{"compound": "bare NiAl(110)", "system": "surface Ni atom (bonded to 6 Al and 4 Ni, and to C of the adsorbate; level with the adsorbate-free surface's top heavy atom; Ni-Al 2.50 to 2.55 Å, Ni-Ni 2.81 to 2.91 Å, Ni-adsorbate C 1.75 Å) beside reacted W(CO)6 (split into C5O5W (on Al and Ni) and CO (on Ni)), coverage 1.08 per nm²", "method": "r2SCAN on r2SCAN+rVV10 geometries", "remark": "other products may be lower", "Q_Bader of Ni (ground state) [e]": -1.21, "net Bader charge of the core-ionized nickel atom, core-hole charge included [e]": -0.53}
{"compound": "bare, unpassivated NiSi(010) (space group No. 62, Pnma setting, b shortest)", "system": "surface Ni atom (bonded to 4 Si, and to I of the adsorbate; level with the adsorbate-free surface's top heavy atom; one of 4 alike) beside reacted SiI4 (split into I2Si (on Ni and Si) and 2 × I (on Ni and Si)), surface coverage 0.89 nm⁻²", "method": "r2SCAN on r2SCAN+rVV10 geometries", "remark": "the thin slab distorts; the surface is metastable, as it has a lower form; other products may be lower", "Q_Bader of Ni (ground state) [e]": -0.40, "net Bader charge of the core-ionized nickel atom, core-hole charge included [e]": -0.01, "initial-state Ni 2p3/2 CLS range over like atoms (max − min) [eV]": 0.27}
{"compound": "TiN", "space_group": "No. 225", "system": "nickel on the titanium site (Ni(Ti))", "method": "DFT (r2SCAN)", "net Bader charge of nickel [e]": 1.07, "Ni site moment, m(Ni) [μ_B]": 1.45, "relaxation volume [Å³]": -0.6, "shortest Ni-N interatomic distance [Å]": 2.13}